Calculated properties

ilmenite cadmium metastannate by mBJ → calculated energy gap 3.14 eV [experimental value: band gap 3.07 eV (ilmenite)]